Simulation summary

Task: estimate the DFT (PBEsol) result for Cd substituting for Al (site 1 of 5) in Ga3Al5N7P (space group P3m1) (1 in 15).
Answer: substitution energy 3.5 eV

Q: What does vdW-DF2 give for the point defect Hg_{Cu} (site 1 of 2) in orthorhombic Cu3PSe4 (space group Pmn2_1) (1 in every 12 substituted) (remark: doubtful: it includes the strain energy of another functional's geometry)?
A: The substitution energy is 0.4 eV.

Task: estimate the DFT (r2SCAN) result for an orthorhombic Pt4NiGa(100) slab (space group Cmmm) (7.8 Å thin film).
Answer: work function 5.3 eV

Q: What does DFT (PBEsol) give for the neutral point defect Vac_{Ga} (next to 3 Se and 1 Te) in monoclinic Cu3Ga3Se2Te4 (space group Cc) (24-atom supercell)?
A: The theoretical widest gap near the Fermi level is 0.331 eV and the theoretical gap between filled and empty levels is 0.000 eV.